Computed values

crystal, symmetry, system, method, remark, result, observed
gas-phase reaction SnMe2(OH)2 → SnMe2(OH) + OH, -, -, a collision-limit estimate on CCSD(T)//PBE0-D3(BJ), not checked against measurements, log10 of an upper bound on the high-pressure rate constant in s⁻¹ (200 °C) -26.1; log10 of an upper bound on the high-pressure rate constant in s⁻¹ (300 °C) -18.4; log10 of an upper bound on the high-pressure rate constant in s⁻¹ (400 °C) -13.0, -
bare W(110) surface, -, "inhibitor layer of acetone (bound by acetone → C3H5O* + ½ H2), simulation cell cross-section 1.48 nm²", RPBE//r2SCAN+rVV10, r2SCAN+rVV10 missed its lab check on layers' densities and losses, reaction energy per added molecule (from 4.7 to 5.4 per nm²) 1.73 eV, -
reaction Mo(CH3NCH2)(N(CH3)2)3* → Mo(N(CH3)2)3* + CH3NCH2* on Mo(111), -, -, rev-vdW-DF2, -, Mo-N distance in the transition state (breaking bond) 2.69 Å; magnitude of the transition state's imaginary frequency (rigid slab) 87 cm-1; net Bader charge on the adsorbate in the transition state -1.27 e; zero-point correction to the forward barrier -0.01 eV, -
amorphous InGaZnO4 of low density (5.53 g/cm³), -, "O atom (bonded to 2 Ga and 1 Zn; 2.91 Å from the defect) (the lower in coupling of 2 such) at an O vacancy holding one H (charge -1; as H on metal; the missing O was bonded to 1 Ga and 2 Zn; nearest metals Ga at 1.6 Å, Zn at 2.4 Å, Zn at 2.8 Å, Zn at 3.3 Å and Ga at 3.3 Å)", DFT-r2SCAN, "such values missed their lab check; a learned potential made the glass; metals trap two of the electrons, and in HSE06 such forms are almost never as stable as charge +1", quadrupole coupling C_Q of ¹⁷O 5.08 MHz; field-gradient asymmetry η 0.70, -
amorphous Ga2O3 (a-Ga2O3), -, "Ga atom (neighbours O at 1.86, 1.91, 1.92, 1.92 and 2.09 Å; nearest metal Ga at 2.85 Å; 3.89 Å from the defect) at an O vacancy (charge +1; the missing O was bonded to 3 Ga; nearest metals Ga at 1.6 Å, Ga at 2.8 Å, Ga at 2.9 Å, Ga at 3.2 Å and Ga at 3.3 Å)", HSE06 on r2SCAN geometries, not checked against measurements; a learned potential made the glass; this method's Ga and In couplings were 30 to 70% too small in two measured radicals; the isotropic part lacks core polarization; this form is never the stable one in HSE06, isotropic ⁶⁹Ga hyperfine coupling 23.8 MHz; principal ⁶⁹Ga hyperfine value (smallest in size) 23.2 MHz; principal ⁶⁹Ga hyperfine value (middle in size) 23.7 MHz; principal ⁶⁹Ga hyperfine value (largest in size) 24.6 MHz, -
SiMe3(NHSiMe3) adsorbed on β-Si3N4(0001) with 6.0 OH and 6.0 NH per nm², -, "coverage 0.67 per nm², intact", r2SCAN+rVV10, "the surface is metastable, as it has a lower form", "shortest hydrogen bond (O-H···N, from the surface's H to the acceptor) 1.78 Å; largest change in Si-N bond length on adsorption 0.035 Å", -
SiO2(101) surface in the α-cristobalite phase with a silanol number of 4.9 OH/nm² (single silanols), -, "etch step (*O)2(*S)SiF + HF(g) + H2O(g) → (*O)2SiF2 + *SH + H2O(g) (HF breaking the Si-S back bond, with H2O as the proton's relay; S in place of one of the site's O neighbours), supercell cross-section 1.63 nm²", rev-vdW-DF2//r2SCAN+rVV10, r2SCAN+rVV10 missed its lab check on barriers, "activation barrier (from the adsorbed state) 0.99 eV; transition-state energy (relative to the separated reactants) -0.26 eV; reverse barrier (from the adsorbed products) 0.07 eV; overall barrier (largest rise from any state to a later one, desorption included) 1.35 eV", -
gaseous Ti(OH)4, -, name: tetrahydroxotitanium, ωB97M-V//ωB97X-D3(BJ), not checked against measurements, vertical ionization energy 11.43 eV; adiabatic ionization energy 10.37 eV; adiabatic electron affinity 0.51 eV; anion vertical detachment energy 1.39 eV, -
additional copper atom in the amorphous SnO2 matrix, -, "defect charge +2, ensemble average over cells", DFT-r2SCAN, a learned potential made the glass, Bader charge of Cu (at the transition state of migration) 1.12 e; net spin moment (at the transition state of migration) 1 μB; distance from Cu to its nearest atom (at the transition state of migration) 1.81 Å; strain energy of the glass (at the transition state of migration) 3.29 eV, -
gas-phase dissociative electron attachment e⁻ + TiCl(NMe2)2 → Ti(NMe2)2 + Cl⁻, -, -, ωB97M-V//ωB97X-D3(BJ), not checked against measurements, thermochemical threshold energy at 0 K 1.56 eV, -
one Sb atom on free-standing monolayer 1H-MoSe2 with O in place of one Se of the upper face, -, -, rev-vdW-DF2 on r2SCAN+rVV10 geometries, the same calculation in r2SCAN+rVV10 missed its lab check, "binding energy (at its deepest site, against the free atom, positive if bound) 0.50 eV; energy relative to the free atom (at the transition state for passing through) 3.77 eV; energy relative to an adatom on the pristine sheet (at its deepest site) -0.15 eV; energy relative to an adatom on the pristine sheet (at the transition state for passing through) 4.12 eV", -
reaction cyclo[CH(Si)CHCHCHCH]* → (Cp)* + Si* on Co/Si-terminated CoSi(100), -, -, harmonic transition-state theory on optB88-vdW//rev-vdW-DF2, the same calculation in rev-vdW-DF2 missed its lab check on barriers, "log10 of the forward rate constant in s⁻¹ (200 °C) 10.5; log10 of the forward rate constant in s⁻¹ (300 °C) 11.0; log10 of the forward rate constant in s⁻¹ (400 °C) 11.4; log10 of the backward rate constant in s⁻¹ (300 °C, per site at unit coverages) 9.3", -
wurtzite AlN with Ca on 16.7% of the cation sites and Si on 16.7% of the cation sites, -, "(0001) film at -3% biaxial strain, one quasi-random Al32Ca8Si8N48 cell", r2SCAN+rVV10, -, volume per cation site 21.34 Å³; c/a ratio 1.679; mean internal parameter u 0.3745; mean in-plane stress (positive if tensile) -12.4 GPa, -
H-covered Si(110), -, "reaction SiH3CH3(g) + H* → SiH2CH3* + H2(g) (exchange with a surface group; the molecule's Si atom gives one of its own H atoms to the leaving group, and takes the surface's) at a surface Si atom, 1.25 nm² cell", transition-state theory on rev-vdW-DF2//r2SCAN+rVV10, not checked against measurements; a lower path may exist, "log10 of the rate of crossing the barrier in s⁻¹ (from the gas at 1 Torr, per free site, 400 °C) -12.2; log10 of the rate of crossing the barrier in s⁻¹ (from the gas at 1 Torr, per free site, 600 °C) -8.3; log10 of the rate of crossing the barrier in s⁻¹ (from the gas at 1 Torr, per free site, 800 °C) -5.9; log10 of the rate of crossing the barrier in s⁻¹ (from the gas at 1 Torr, per free site, 1000 °C) -4.2; log10 of the rate constant of crossing the barrier in s⁻¹ (from the adsorbed state, 400 °C) -4.0", -
"vacancy-compensated Bi-doped Pca2₁ Hf0.5Zr0.5O2, Bi on 18.8% of cation sites and vacancies on 4.69% of O sites", -, "no applied stress, one SQS realization with cell contents Hf13Zr13Bi6O61", DFT-r2SCAN, not checked against measurements, lattice constant a 5.325 Å; lattice constant b 5.132 Å; lattice constant c 5.173 Å, -
polar orthorhombic ZrO2, -, "Si at an interstitial site, each chemical potential set to the energy per atom of the pure element", r2SCAN with HSE06 band edges, a lower state may be missing; an unsure finite-size correction; not checked against measurements, formation energy with Fermi level in mid gap 0.65 eV; most stable charge with Fermi level in mid gap 4 e, -
gas-phase reaction Mn(Me-amd)2 + H2O → Mn(OH)(Me-amd) + HMe-amd, -, "Me-amd: N,N'-dimethylacetamidinato", CCSD(T)//PBE0-D3(BJ), not checked against measurements, reaction enthalpy at 298 K 51.5 kJ/mol, -
pair of neutral Ti and Ga atoms in vacuum, -, "unrestricted formalism, lowest electronic state obtained", scalar-relativistic CCSD(T), unlike r2SCAN's, net number of unpaired spins (0.45 Å apart) 1; net number of unpaired spins (1.8 Å apart) 1, -
clean C54-TiSi2(001), -, "HfCl4 adsorbed, simulation cell cross-section 1.57 nm²", rev-vdW-DF2//r2SCAN+rVV10, not checked against measurements; the slab has a lower form, molecular adsorption energy (negative if bound) -3.29 eV, -
gas-phase dissociative ionization e⁻ + toluene → C7H7 (SMILES Cc1[c]cccc1) + H⁺ + 2 e⁻, -, -, PBE0-D3(BJ)//ωB97X-D3(BJ), -, thermochemical threshold energy at 0 K 18.28 eV, -
polar orthorhombic (Pca21) ZrO2 with Sr on 3.12% of the cation sites and compensating vacancies on 1.56% of the O sites, -, "(001) film at +1% biaxial strain, one quasi-random Zr31SrO63 cell", r2SCAN+rVV10, -, density 5.880 g/cm³; effective polar phonon frequency 290 cm-1, -
CH3CCH3* -> CH3CCH2* + H* on γ-TiAl(110) with Al termination, -, -, harmonic transition-state theory on rev-vdW-DF2, this method missed its lab check on barriers, "log10 of the forward rate constant in s⁻¹ (200 °C) 5.5; log10 of the forward rate constant in s⁻¹ (300 °C) 6.9; log10 of the forward rate constant in s⁻¹ (400 °C) 7.8; log10 of the backward rate constant in s⁻¹ (300 °C, per site at unit coverages) 1.3", -
interstitial O2 in an amorphous In–Ga–Zn oxide with atomic ratio In:Ga:Zn = 1:3:2, -, "at a site beside a void where it rests at charge 0 as a triplet O2 molecule, with O bonded to In at 2.39 Å, and O bonded to Zn at 2.41 Å", HISS, "a learned potential made the glass; not checked against measurements, and a related check on crystals missed; one site in one model", effective correlation energy U 0.61 eV, -
reaction [ReO3Cl(H2O)2] + Cl⁻ + H⁺ ⇌ [ReO2Cl2(OH)(H2O)] + H2O in aqueous solution, -, -, r2SCAN-D4/SMD//B3LYP-D4 with no outer waters and a literature proton hydration energy, "not checked against measurements, and ωB97M-V/SMD's mean absolute error on binding constants is 8.1 log units", log10 of the equilibrium constant at 25 °C -4.4, -
CuAu-I ordered InGaAs2, P-4m2, "vacancy of Ga next to interstitial H, In and Ga in alternate (001) planes (the real alloy is mostly random), charge -2, atom: As with 1 Ga at 2.42 Å and 2 In at 2.60 Å, 2.3 Å from the defect", HSE06 ΔSCF on r2SCAN geometries, such values missed their lab check; one k-point can split like atoms by about 0.3 eV, core-level As 3d binding-energy shift (relative to the perfect crystal) -1.01 eV, -
amorphous Ga-Zn oxide (Ga:Zn = 2:1), -, "Ga atom (neighbours O at 1.83, 1.85, 1.87 and 1.88 Å; nearest metal Ga at 3.03 Å; 4.53 Å from the defect) at an O vacancy (charge +1; the missing O was bonded to 2 Ga and 1 Zn; nearest metals Ga at 1.7 Å, Ga at 1.8 Å, Zn at 2.2 Å, Zn at 3.0 Å and Ga at 3.0 Å)", HSE06 on r2SCAN geometries, a learned potential made the glass; this form is never the stable one in HSE06, net s spin on the atom (in its PAW sphere) 0.003 electrons; net p spin on the atom (in its PAW sphere) 0.003 electrons; net d spin on the atom (in its PAW sphere) 0.001 electrons, -
zinc-blende Si0.5Ge0.5, -, "F at an interstitial site, ordered alloy phase, net charge 0, electron spin 1/2, defect symmetry ≈ Cs", DFT-HSE06, this charge is never the stable one, net spin on all the F atoms 0.04 electrons; net spin on all the Ge atoms 0.58 electrons; net spin on all the Si atoms 0.38 electrons, -
Sc3P, Pnma, -, RPBE//rev-vdW-DF2, not checked against measurements, formation energy (from solid Sc and black phosphorus) -0.8 eV/atom, -
"H-transfer step from adsorbed CH2CO to the Pt(111) surface, CH2CO* → CHCO* + H*", -, -, optB88-vdW//rev-vdW-DF2, not checked against measurements, reaction energy (each species adsorbed separately) 0.07 eV, -
reaction IrH(PF3)4(g) + 2 SiH3Cl(g) → IrSi(s) + 4 PF3(g) + SiCl2(g) + 7/2 H2(g), -, -, optB88-vdW//rev-vdW-DF2, "this method missed its lab check, putting depositions too far uphill", electronic reaction energy 1.91 eV; reaction free energy with each gas at 1 bar (200 °C) -2.21 eV; reaction free energy with each gas at 1 bar (300 °C) -2.98 eV; reaction free energy with each gas at 1 bar (400 °C) -3.74 eV, -
NiSi (110) surface, Pnma, "outer planes as cut: Si/Ni2/Si/Si at depths of 0.0/0.5/1.0/1.4 Å, axes: 5.2 × 3.4 × 5.6 Å", optB88-vdW//rev-vdW-DF2, not checked against measurements, work function 4.9 eV, NiSi (Pnma): work function 4.84 eV
amorphous Al2O3 film surface with an areal OH density of 7.2/nm², -, "bis(tert-butylimido)bis(dimethylamido)molybdenum adsorbed on a full inhibitor layer of aniline (bound by aniline + OH* → C6H6N* + H2O; 4.5 per nm²), simulation cell cross-section 1.11 nm²", transition-state theory on HSE06-D3(BJ)//r2SCAN+rVV10, not checked against measurements; crowded by its periodic images; one patch of a glass that a learned potential made; the slab has a lower form; with estimated vibrations, log10 of the rate constant of molecular desorption in s⁻¹ (150 °C) 10.6; log10 of the rate constant of molecular desorption in s⁻¹ (250 °C) 12.4, -